{"compound": "Pt₄S₃Se₅", "system": "Sb dopant on a Pt site (site 3 of 4) in a sheet, 1 out of 12", "method": "GFN1-xTB (tight binding)", "calculated widest gap in the density of states around EF [eV]": 0.834, "calculated electronic gap between occupied and empty levels [eV]": 0.000}